Computed values

1. clean Ti(0001) surface, Hf atom (in Cl2Hf; bonded to 2 Cl, and to 5 Ti of the surface) of reacted HfCl4 (split into Cl2Hf (on Ti) and 2 × Cl (on Ti)), surface coverage 0.84 nm⁻²: r²SCAN+rVV10 (remark: other products may be lower) Hf-Cl bond distance 2.51 angstrom, shortest Hf–Ti bond length to the surface 2.48 angstrom, maximum Hf–Ti bond distance to the substrate 3.29 angstrom, height above the topmost non-hydrogen atom of the adsorbate-free surface 1.9 angstrom